anatase (TiO2), Na_i center / r²SCAN with HSE06 band edges + a hydrogenic model with r²SCAN's band mass (remark: a lower state may be missing; the host's gap is unsure) / (0/+) CTL above the VBM: 3.63 eV / (0/+) CTL below the CBM: 0.00 eV
α-cristobalite SiO2(101) with a surface NH2 density of 4.9 nm⁻², reaction NH2* + aniline → NHPh* + NH3 (surface group's replacement), simulation cell of area 1.63 nm² / transition-state theory on HSE06-D3(BJ)//r²SCAN+rVV10 (remark: not checked against measurements; the surface is metastable, as it has a lower form) / log10 of the rate constant (s⁻¹) for reaction from the adsorbed state at 100 °C: -7.9 / log10 of the rate constant (s⁻¹) for reaction from the adsorbed state at 200 °C: -3.6 / log10 of the rate constant (s⁻¹) for reaction from the adsorbed state at 300 °C: -0.8 / log10 of the rate constant (s⁻¹) for reaction from the adsorbed state at 400 °C: 1.1
bare (0001)-oriented ruthenium surface, surface Ru atom (bonded to 9 Ru, and to C of the adsorbate; level with the adsorbate-free surface's top heavy atom) beside the adsorbed product of the step aniline → NHPh* + H* (aniline dissociates at a bond to H), surface coverage 0.99 nm⁻² / RPBE ΔSCF on r²SCAN+rVV10 geometries (remark: its lab check passed, but had no case like this; the product may have lower forms) / Ru 3d5/2 core-level binding energy relative to EF (calibrated against one experimental peak): 279.75 eV / Ru 3d5/2 chemical shift referenced to the substrate's own Ru 3d5/2 line: -0.24 eV
model 2 of the amorphous HfO2/amorphous SiO2 heterostructure, model's 17 Hf atoms bonded to seven O in the amorphous HfO2 in a stack / PBEsol on HSE06 geometries (remark: atoms' shifts narrowly missed their lab check; one small model of the interface; the frozen core made Hf's shifts 21% too large in test molecules) / mean Hf 4f chemical shift (initial state) from the average binding energy in the bulk-like region of the amorphous HfO2: 0.05 eV / minimum Hf 4f binding-energy shift in the initial-state approximation, referenced to the mean line inside the amorphous HfO2 layer: -0.51 eV / maximum Hf 4f binding-energy shift in the initial-state approximation, referenced to the mean in the amorphous HfO2 interior: 0.71 eV